According to B3LYP-D4/C-PCM with no outer waters, the neutral complex [MoO2(C2H4NO2)(OH)(H2O)] in water (distorted octahedral, singlet, ligand bound by 1 O on N and 1 carbonyl O, protonated at amide N; ligand, in any protonation state: acetohydroxamate) has a bond length from Mo to the ligand's O on N of 2.035 Å, a bond length from Mo to the ligand's carbonyl O of 2.209 Å, a Mo–oxo bond length of 1.708 Å, a bond distance between molybdenum and the hydroxyl oxygen of 1.907 Å and a Mo–O(H2O) bond length of 2.454 Å.